DFT results

Formula  Symmetry  Functional  Remark  Energy of mixing from Ag3AuIn8 and Ni3AuIn8 in the Ibam structure [meV/atom]
In<sub>16</sub>Au<sub>2</sub>Ag<sub>3</sub>Ni<sub>3</sub>  #23  r2SCAN+rVV10  doubtful: it includes the strain energy of another functional's geometry  22.32